DFT results

According to r2SCAN+rVV10, cubic barium magnesium tungstate (111) on trigonal tin diselenide (0001) has a work of separation W_sep of 0.44 J/m², a shortest interatomic distance across the interface of 2.73 Å and an interfacial dipole energy of -1.11 eV.